Computed values

compound	space group	method	formation energy per atom [eV/atom]
Ba2Ag2CS	P-6m2	PBEsol	-0.09
rhombohedral InO₃Sc	R3̄	MACE-MPA-0 (machine-learned potential)	-2.69